Simulation summary

crystal & system & functional & remark & result \\
\hline
bare W(110) surface & reaction HfCp(OMe)3 → C8H13HfO3* + H* (by C-H scission; HfCp(OMe)3 = (cyclopentadienyl)trimethoxohafnium) at a full inhibitor layer of (dimethylamino)trimethylsilane (bound by SiMe3(NMe2) → SiC5H14N* + ½ H2; 2.0 per nm²), 1.48 nm² periodic slab model & optB88-vdW//r²SCAN+rVV10 & not checked against measurements; the inhibitors move aside, over an unknown barrier & apparent activation energy relative to the separated reactants 0.23 eV; E$_{TS}$ − E$_{IS}$, with the adsorbed state as initial state (IS) 1.15 eV; change in transition-state energy on inhibition, inhibited minus uninhibited, most favourable site on each surface 2.67 eV; E(adsorbed products) − E(separated reactants) -1.00 eV \\
amorphous Al2O3 with 7.2 OH per nm² & reaction [C6H6N]* + GaMe3 → Me* + [C6H6N]GaMe2 (GaMe3 = trimethylgallium) at a full inhibitor layer of aniline (bound by aniline + OH* → C6H6N* + H2O; 4.5 per nm²), less one molecule per cell,, 1.11 nm² cell & HSE06-D3(BJ)//r²SCAN+rVV10 & not checked against measurements; an unconfirmed saddle; one patch of a glass that a learned potential made; the slab has a lower form & apparent activation energy relative to the separated reactants 0.39 eV; E$_{TS}$ − E$_{IS}$, with the adsorbed state as initial state (IS) 1.30 eV \\
hydroxylated (101) face of α-cristobalite (SiO$_2$) bearing 4.9 Q³ silanols per nm² & etch step (*NH)(*O)2SiF + HF(g) + NH3(g) → (*NH)(*O)SiF2 + *OH + NH3(g) (HF breaking the Si-O back bond, with NH3 as the proton's relay; NH in place of one of the site's O neighbours), lateral cell size: 1.63 nm² & HSE06-D3(BJ)//r²SCAN+rVV10 & r2SCAN+rVV10 missed its lab check on barriers; a barrierless path may exist; the saddle may be that of another motion & E$_{TS}$ (relative to separated reactants) -0.24 eV; energy barrier for the reverse reaction, starting from an intermediate 0.12 eV \\
bare Ru(0001) surface & reaction Hf(NMe2)4 → C8H23HfN4* + H* (by C-H scission; Hf(NMe2)4 = tetrakis(dimethylamido)hafnium) at a full inhibitor layer of butylamine (bound by BuNH2 → C4H10N* + ½ H2; 2.5 per nm²), less one molecule per cell,, 1.57 nm² periodic slab model & optB88-vdW//r²SCAN+rVV10 & not checked against measurements & apparent activation energy relative to the separated reactants -1.10 eV; E$_{TS}$ − E$_{IS}$, with the adsorbed state as initial state (IS) 0.44 eV; change in transition-state energy on inhibition, inhibited minus uninhibited, most favourable site on each surface 1.63 eV; E(adsorbed products) − E(separated reactants) -2.00 eV \\
Si(100)-(2×1):H with one H per dimer atom & reaction [C4H10O3P]* + Ru(tmm)(CO)3 → [C4H10O3P]Ru(tmm)(CO)2* + CO (Ru(tmm)(CO)3 = tricarbonyl(trimethylenemethane)ruthenium) at a full inhibitor layer of butylphosphonic acid (bound by BuPO3H2 + H* → PC4H10O3* + H2; 5.1 per nm²), 1.18 nm² periodic slab model & HSE06-D3(BJ)//r²SCAN+rVV10 & not checked against measurements; from a constrained structure, not a true saddle & apparent activation energy relative to the separated reactants 5.91 eV; E$_{TS}$ − E$_{IS}$, with the adsorbed state as initial state (IS) 6.34 eV \\
clean InN(0001)-(2×2) surface with In adatoms & reaction H2O(g) → OH* + H* (dissociative adsorption; OH goes to the In rest atom and H to the In adatom) at an adatom and the nearest rest atom (bare In and bare In), 1.30 nm² simulation cell & RPBE//r²SCAN+rVV10 & r2SCAN+rVV10 missed its lab check on barriers; its electronic state is in doubt & TS energy vs. separated reactants 0.48 eV \\
non-crystalline HfO$_2$ with 6.7 surface OH groups per square nanometer & reaction [C2H5O]* + HfCl4 → Cl* + [C2H5O]HfCl3 at a full inhibitor layer of ethanol (bound by EtOH + OH* → C2H5O* + H2O; 5.9 per nm²), less one molecule per cell,, 1.19 nm² periodic slab model & ωB97M-V//r²SCAN+rVV10 & not checked against measurements; from a constrained structure, not a true saddle; one patch of a glass that a learned potential made; the top may be a constrained point on the way into the layer & apparent activation energy relative to the separated reactants -0.59 eV \\
amorphous organosilicate dielectric (SiCOH) averaging 0.67 methyl groups per silicon atom (simulated as Si$_{27}$C$_{18}$O$_{45}$H$_{54}$) & reaction Si-CH3 + NH3 → Si-NH2 + CH4 of one molecule with one Si-CH3 bond, representative scissile bond of 1.83 Å, attacked Si center bearing 3 O and 1 C, departing C bearing 3 H and 1 Si, angled 108°, 111° and 113° from that bond & rev-vdW-DF2 on r²SCAN+rVV10 geometries & barely checked against measurements; the glass is a bond-switching model; probably about 0.2 eV too low, to judge by coupled cluster on molecules & reaction barrier measured from the free molecule and the empty glass 2.25 eV; activation energy relative to the molecule's lowest-energy state next to the bond 2.44 eV \\